Simulation summary

Si(111), with one H on each top Si atom, after replacing 0.9 H per nm² by Br (1.15 nm² cell) was studied in r2SCAN+rVV10 (remark: this method missed its lab check on level shifts), where its highest occupied level of the slab (relative to vacuum) equals -5.12 eV and its lowest unoccupied level of the slab (relative to vacuum) equals -3.83 eV.
thermal ALD of Ir on Ir(211) from Ir(MeCp)(cod), then O3 (doses: 10 Pa for 2 s then 100 Pa for 10 s, with 5 s purges, cod: 1,5-cyclooctadiene) was studied in a mean-field microkinetic model on rev-vdW-DF2 (worse than guessing on published processes) (remark: this model missed its lab check; every site acts as a step edge in the model; the precursor already loosens a ligand as it lands; the model has no sink for the precursor's carbon, so any that stays limits growth; saturation is unsure, as dense layers rebuild the surface; rests on which adsorbates are assumed to crowd each other; the precursor may go on decomposing, so the real window may end far lower; the film may be impure; the window has gaps; near this end, may be a numerical spike), where its lowest temperature of the ALD window (scanned from 50 to 400 °C) equals 175 °C.
an isolated pair of neutral Na and Ca atoms (lowest electronic state found, relative to the separate atoms) was studied in scalar-relativistic CCSD(T) (remark: not checked against measurements), where its interaction energy (1.5 Å apart) equals 11.34 eV, its interaction energy (1.6 Å apart) equals 8.449 eV, its interaction energy (1.8 Å apart) equals 5.085 eV, its interaction energy (2 Å apart) equals 3.325 eV, its interaction energy (2.2 Å apart) equals 2.184 eV and its interaction energy (2.4 Å apart) equals 1.364 eV.
the antipolar Pbca phase of Hf$_{0.5}$Zr$_{0.5}$O$_{2}$ with Zn substituted on 9.38% of the cation sites and 4.69% of the O sites vacant for charge compensation (zero pressure, one Zr$_{15}$Hf$_{14}$Zn$_{3}$O$_{61}$ SQS) was studied in HSE06 on r2SCAN+rVV10 geometries (remark: not checked against measurements), where its highest filled level relative to the polar Pca21 phase's (aligned at the anions) equals 0.04 eV and its lowest empty level relative to the polar Pca21 phase's (aligned at the anions) equals 0.19 eV.
gaseous Ni(tmeda)(CH3O)Cl (tmeda: tetramethylethylenediamine) was studied in r2SCAN-D4//ωB97X-D3(BJ), where its energy of the singlet relative to the triplet equals 18.6 kJ/mol.
A Si dangling bond (backed by three Si, a centre of the Pb family) with added F near the interface of structural model 3 of the Si(001)/SiO$_{2}$ interface (in the silicon, 0.9 Å away from interface 1) was studied in HSE06 (remark: one site in one model), where its net spin moment (charge state 0) equals 0.00 μB, its length of the F atom's shortest bond, to Si (charge state 0) equals 1.612 Å and its intrinsic atomic orbital (IAO) charge of the F atom (charge state 0) equals -0.54 e.
Lu,Ta-codoped polar orthorhombic ZrO$_{2}$ (Pca2₁) with 3.12% Lu and 3.12% Ta on the cation sites (zero pressure, single Zr$_{30}$LuTaO$_{64}$ SQS realization, uniform (no nucleation or domain walls) switching via Pbcm with through-plane O displacement past the cations) was studied in r2SCAN (remark: the same calculation in r2SCAN+rVV10 missed its lab check; real films switch at far lower fields), where its intrinsic coercive field from the path's steepest slope (forward) equals 14.9 MV/cm and its intrinsic coercive field from the path's steepest slope (backward) equals 15.0 MV/cm.
The reaction Si-F + NH3 → Si-NH2 + HF of one molecule with one Si-F bond in FSG dielectric (SiOF) with [F] = 7 at.% (Si$_{36}$F$_{8}$O$_{68}$) (at one 1.58 Å bond picked for a low transition state, with the attacked Si bonded to F at 1.58, O at 1.60, O at 1.61 and O at 1.62 Å, and the leaving F to Si at 1.58 Å, the 2nd of 2 such) was studied in transition-state theory on r2SCAN+rVV10 (remark: not checked against measurements; the glass is a bond-switching model; other bonds change too; the highest of 2 saddles; rough, as the saddle's unstable mode wasn't resolved; no tunnelling or back reaction), where its log10 of the prefactor in s⁻¹ (including the zero-point term, 25 °C) equals 14.5, its log10 of the rate constant in s⁻¹ (once the molecule is beside the bond, 400 °C) equals 5.9, its log10 of the rate per bond in s⁻¹ (in equilibrium with the gas at 1 bar, 400 °C) equals 0.9, its log10 of the prefactor in s⁻¹ (including the zero-point term, 400 °C) equals 13.3, its log10 of the rate constant in s⁻¹ (once the molecule is beside the bond, 900 °C) equals 8.7 and its log10 of the rate per bond in s⁻¹ (in equilibrium with the gas at 1 bar, 900 °C) equals 2.6.
gaseous Sn(OtBu) (name: (tert-butoxo)tin) was studied in binary-encounter-Bethe (BEB) theory on Hartree-Fock orbitals with an ωB97M-V threshold (remark: not checked against measurements), where its peak total electron-impact ionization cross section equals 16.3 Å² and its electron energy at the peak of the ionization cross section equals 70 eV.
Within r2SCAN + SOC, LiRuGa$_{2}$ in No. 225 (remark: not checked against measurements) is found to have a product ρλ of resistivity and mean free path (constant mean free path) of 8.83 ×10⁻¹⁶ Ω m².
An O atom (bonded to 3 Ga; 3.00 Å from the defect) at an O vacancy holding one H (charge +1; as H on metal; the missing O was bonded to 1 In and 2 Ga; nearest metals Ga at 1.7 Å, In at 2.2 Å, Ga at 2.4 Å, Ga at 2.7 Å and Ga at 3.5 Å) in amorphous In-Ga-O with In:Ga = 3:1 was studied in LAK on r2SCAN geometries (remark: such values missed their lab check; a learned potential made the glass), where its quadrupole coupling C_Q of ¹⁷O equals 6.73 MHz.
Within r2SCAN+rVV10, wurtzite GaN with Mg on 25% of the cation sites and Nb on 12.5% of the cation sites (stress-free, one quasi-random Ga30Mg12Nb6N48 cell, single domain) (remark: not checked against measurements) is found to have an elastic constant C11 of 283 GPa, an elastic constant C12 of 124 GPa, an elastic constant C13 of 102 GPa, an elastic constant C33 of 260 GPa and an elastic constant C44 of 75 GPa.
A surface Ta atom (bonded to 10 Ta, and to C and O of the adsorbate; 0.1 Å above the adsorbate-free surface's top heavy atom; one of 4 alike) beside the adsorbed product of the step Ru(dmbd)(CO)3 → Ru(dmbd)(CO)2* + CO* (dmbd = 2,3-dimethylbutadiene) on bare Ta(110) (coverage 0.81 per nm²) was studied in r2SCAN ΔSCF on r2SCAN+rVV10 geometries (remark: its lab check passed, but had no case like this; the product may have lower forms), where its core-level Ta 4f7/2 binding energy (from the Fermi level, calibrated to one measured line) equals 22.25 eV, its core-level Ta 4f7/2 binding-energy shift (relative to the substrate's own line) equals 0.68 eV, its initial-state part of the Ta 4f7/2 shift (relative to the substrate's own line) equals 0.73 eV and its final-state (screening) part of the Ta 4f7/2 shift (relative to the substrate's own line) equals -0.05 eV.
the reaction Al(Me-amd)(CH3)* → Al(Me-amd)* + CH3* on Al-terminated θ-CuAl2(001) (Me-amd: N,N'-dimethylacetamidinate) was studied in harmonic transition-state theory on r2SCAN+rVV10//rev-vdW-DF2 (remark: the same calculation in rev-vdW-DF2 missed its lab check on barriers; the barrier may be too low, as DFT didn't follow the whole path), where its log10 of the forward rate constant in s⁻¹ (200 °C) equals 3.4, its log10 of the forward rate constant in s⁻¹ (300 °C) equals 5.6, its log10 of the forward rate constant in s⁻¹ (400 °C) equals 7.1 and its log10 of the backward rate constant in s⁻¹ (300 °C, per site at unit coverages) equals 8.9.
Within B2GP-PLYP-D3(BJ)//ωB97X-D3(BJ), gaseous OsF3⁻ (quintet, anion of: osmium trifluoride) is found to have an electronic energy of the triplet relative to the quintet of 0.26 eV.
an O vacancy with added F near the interface of amorphous Al2O3 on amorphous InGaZn4O7 (0.4 Å into the amorphous Al2O3 from interface 2) was studied in HSE06 (remark: one site in one model; not checked against measurements), where its binding energy (positive if bound) relative to a free F atom (charge +1 before and after) equals 6.52 eV.
Within RPBE//rev-vdW-DF2, the reaction acac* → CH3C(CH)O* + CH3CO* on Ru(10-15) (acac: acetylacetonate) (remark: not checked against measurements) is found to have a reaction energy (each species adsorbed separately) of 0.31 eV.
Within HSE06, interstitial Au in alpha-quartz SiO2 in P3221 (charge 0, spin 1/2, about C1 symmetry, nucleus: O with 2 Si at 1.61 to 1.62 Å, 3.1 Å from the atom with the most spin) (remark: this charge is never the stable one) is found to have a principal ¹⁷O hyperfine value (smallest in size) of -8.31 MHz, a principal ¹⁷O hyperfine value (middle in size) of -8.40 MHz, a principal ¹⁷O hyperfine value (largest in size) of -14.1 MHz and a core-polarization part of the isotropic ¹⁷O hyperfine coupling of 1.26 MHz.
The etch step *NbOF + *F → NbOF2(g) (the Nb is an adatom, and takes F from the terrace) on Nb(110) with 7.3×10¹⁴ F/cm² on its terrace (lateral cell area of 1.23 nm²) was studied in r2SCAN+rVV10 (remark: not checked against measurements; the open-shell product is less sure), where its overall barrier (largest rise from any state to a later one, desorption included) equals 4.59 eV.
Within r2SCAN, titanium-doped HfO$_{2}$ in the polar Pca2_1 phase, Ti on 12.5% of cation sites ((001) thin film under 0% epitaxial strain, equal biaxial, one Hf$_{28}$Ti$_{4}$O$_{64}$ SQS supercell, single-domain, Cartesian 1 along the longest lattice vector of the polar cell, 3 along +P with fluorite as the zero of polarization) (remark: not checked against measurements) is found to have a piezoelectric constant d33,f of a clamped film (along its normal) of -5.80 pm/V.
a shorted capacitor of tetragonal (P4mm) BaTiO3 (001) between Pt(001) electrodes (17 cation planes thick, ending in TiO2, at -3% biaxial strain, fcc Pt strained to fit the film, abrupt single-domain model) was studied in LDA on r2SCAN+rVV10 geometries (remark: not checked against measurements; a band edge is near the Fermi level in r2SCAN+rVV10, so carriers may spill into the film), where its out-of-plane electric field in the film (negative if it opposes the polarization) equals -1.8 MV/cm.
Within ωB97M-V/C-PCM//B3LYP-D4, the cleavage of the Si–N bond of the silicon nitride cluster model Si(NHSiH$_{3}$)(OH)$_{2}$-NHSiH$_{3}$ by HF in aqueous solution (1 M etchant, 3 more waters treated explicitly, associative channel) (remark: this method missed its lab check) is found to have a Gibbs energy of the reactant complex relative to the separated reactants (25 °C) of 35.5 kJ/mol, a Gibbs energy of the first transition state relative to the separated reactants (Si-F forms, 25 °C) of 57.2 kJ/mol, a Gibbs energy of the first intermediate relative to the separated reactants (adduct, 25 °C) of -8.9 kJ/mol, a Gibbs energy of the second intermediate relative to the separated reactants (adduct, 25 °C) of -3.9 kJ/mol, a Gibbs energy of the second transition state relative to the separated reactants (Si-N breaks, 25 °C) of -2.7 kJ/mol and a Gibbs energy of the product complex relative to the separated reactants (25 °C) of -35.2 kJ/mol.
Within HSE06, a C dangling bond (backed by three Si) near the interface of SiO2 on the polar faces of 4H-SiC (model 2) (0.9 Å into the 4H-SiC from interface 2, the C face, (000-1), of 4H-SiC against SiO2) (remark: one site in one model; this method missed its lab check) is found to have an isotropic C-13 hyperfine coupling of the atom with the most spin (charge state 0) of 111.7 MHz.
A Zn atom (neighbours O at 1.94, 1.95 and 1.96 Å; H at 1.69 Å; nearest metal In at 2.90 Å; 1.69 Å from the defect) at an O vacancy holding one H (charge +1; as H on metal; the missing O was bonded to 3 In and 1 Zn; nearest metals Zn at 1.8 Å, In at 2.2 Å, In at 2.4 Å, In at 2.6 Å and In at 3.2 Å) in amorphous indium gallium zinc oxide with an atomic ratio of In:Ga:Zn = 2:1:2 was studied in HSE06 on r2SCAN geometries (remark: such values missed their lab check; a learned potential made the glass; the sign means little, as η is near 1), where its quadrupole coupling C_Q of ⁶⁷Zn equals 16.7 MHz and its field-gradient asymmetry η equals 0.92.